| Formula | System | Theory | Remark | Bond-averaged Br-Al ICOHP for added Br atoms with Al coordination number 1 [eV] | Mean ICOBI per Br–Al bond, added Br with 1 Al neighbours |
|---|---|---|---|---|---|
| hydroxylated α-phase Al₂O₃(0001) with 15.3 bridging OH per nm², after replacing 10.2 OH per nm² with Br | 1.37 nm² cell | r2SCAN+rVV10 | a rebuilt layer, which a real surface needn't reach; from a provisional projection | -6.37 | 0.86 |
| AlN(0001) surface with 3/4 ML NH₂ and 1/4 ML NH₃ atop Al, after substitution of Br for 9.0 NH₂ per nm² | 1.00 nm² cell | r2SCAN+rVV10 | a rebuilt layer, which a real surface needn't reach; from a provisional projection; the polar slab has an unscreened field | -6.07 | 0.81 |